Formula & Symmetry & Theory & Remark & Result \\
\hline
Ni$_{2}$S$_{2}$Te & P$\bar{3}$, no. 147 & r²SCAN+rVV10 & - & largest atomic moment 0.28 μB; magnetisation 0.03 T; size of the spin polarisation at Fermi level 39 % \\
Co$_{3}$Ru & P$\bar{6}$m2, no. 187 & r²SCAN & - & largest atomic moment 1.94 μB; magnetisation 0.00 T; size of the spin polarisation at Fermi level 0.00 %; lead of parallel spins over the best other order -24 meV per magnetic atom \\
FeIr$_{2}$Na$_{3}$O$_{9}$Sc$_{2}$ & R3m, no. 160 & r²SCAN & - & largest atomic moment 3.59 μB; magnetisation 0.00 T; lead of parallel spins over the best other order -334 meV per magnetic atom \\
Hf6V2Ge & C2/m & r²SCAN & - & largest atomic moment 2.20 μB; magnetisation 0.00 T; size of the spin polarisation at Fermi level 0.00 % \\
La2CuFeO6 & P21/c & r²SCAN+U & - & largest atomic moment 3.76 μB; magnetisation 0.29 T; lead of parallel spins over the best other order -221 meV per magnetic atom \\
Ni4Pd4Te & I4/mmm & r²SCAN & - & largest atomic moment 0.83 μB; magnetisation 0.30 T; size of the spin polarisation at Fermi level 44 %; lead of parallel spins over the best other order 9 meV per magnetic atom \\
Ti2VAl & P4/mmm & r²SCAN & - & largest atomic moment 1.97 μB; magnetisation 0.36 T; size of the spin polarisation at Fermi level 75 %; lead of parallel spins over the best other order 53.3 meV per magnetic atom \\
BaN$_{2}$ & I4/mmm, no. 139 & r²SCAN & - & largest atomic moment 0.24 μB; magnetisation 0.00 T; size of the spin polarisation at Fermi level 0.00 %; lead of parallel spins over the best other order -57.9 meV per magnetic atom \\
MnO$_{8}$Tc$_{3}$ & P2, no. 3 & r²SCAN & - & largest atomic moment 2.49 μB; magnetisation 0.00 T \\
Sn$_{2}$V$_{2}$Zn & Pbcm, no. 57 & r²SCAN & - & largest atomic moment 1.89 μB; magnetisation 0.00 T; size of the spin polarisation at Fermi level 0.00 % \\
AgGaSiO5 & C2/c & r²SCAN & - & largest atomic moment 0.43 μB; magnetisation 0.00 T; lead of parallel spins over the best other order -59 meV per magnetic atom \\
Ni2ZrS4 & P3m1 & r²SCAN+rVV10 & - & largest atomic moment 1.23 μB; magnetisation 0.00 T; size of the spin polarisation at Fermi level 55 % \\
GaMnPo$_{2}$ & P$\bar{3}$m1, no. 164 & r²SCAN & - & largest atomic moment 4.28 μB; magnetisation 0.00 T; size of the spin polarisation at Fermi level 0.00 %; lead of parallel spins over the best other order -271 meV per magnetic atom \\
F$_{5}$GaNi & C2/c, no. 15 & r²SCAN+U & - & largest atomic moment 1.74 μB; magnetisation 0.00 T; lead of parallel spins over the best other order -5 meV per magnetic atom \\
Co$_{4}$Ge$_{3}$Mg$_{3}$ & Cmcm, no. 63 & r²SCAN & the magnetic order is undecided & largest atomic moment 1.78 μB; magnetisation 0.00 T; size of the spin polarisation at Fermi level 0.00 %; lead of parallel spins over the best other order 0.0 meV per magnetic atom \\
MnN$_{2}$Sr & P2$_{1}$/c, no. 14 & r²SCAN & - & largest atomic moment 1.92 μB; magnetisation 0.00 T; size of the spin polarisation at Fermi level 0.00 %; lead of parallel spins over the best other order -99 meV per magnetic atom \\
CrNb$_{12}$O$_{10}$ & P4/mmm, no. 123 & r²SCAN & - & largest atomic moment 3.06 μB; magnetisation 0.00 T; size of the spin polarisation at Fermi level 0.00 %; lead of parallel spins over the best other order -7.1 meV per magnetic atom \\
Fe$_{3}$Ni$_{3}$O$_{8}$ & R$\bar{3}$m, no. 166 & r²SCAN & - & largest atomic moment 3.75 μB; magnetisation 0.00 T; size of the spin polarisation at Fermi level 100 %; lead of parallel spins over the best other order -248 meV per magnetic atom \\
Mn7C & C2/m & r²SCAN & - & largest atomic moment 3.72 μB; magnetisation 0.00 T; size of the spin polarisation at Fermi level 0.00 % \\
AuGeMn & F$\bar{4}$3m, no. 216 & r²SCAN & - & largest atomic moment 4.15 μB; magnetisation 0.85 T; size of the spin polarisation at Fermi level 35 %; lead of parallel spins over the best other order 124.9 meV per magnetic atom \\
Cu$_{2}$FeO$_{7}$Sc$_{3}$ & R3m, no. 160 & r²SCAN+U & - & largest atomic moment 3.78 μB; magnetisation 0.00 T; lead of parallel spins over the best other order -247 meV per magnetic atom \\
HfSr$_{2}$Zn & P4/mmm, no. 123 & r²SCAN & - & largest atomic moment 0.02 μB; magnetisation 0.01 T; size of the spin polarisation at Fermi level 13 % \\
As$_{4}$SiV$_{4}$ & Pmc2$_{1}$, no. 26 & r²SCAN+rVV10 & - & largest atomic moment 1.52 μB; magnetisation 0.00 T; size of the spin polarisation at Fermi level 2 % \\
CoHfSn & P$\bar{6}$2m, no. 189 & r²SCAN & - & largest atomic moment 1.24 μB; magnetisation 0.00 T; size of the spin polarisation at Fermi level 0.00 %; lead of parallel spins over the best other order -73 meV per magnetic atom \\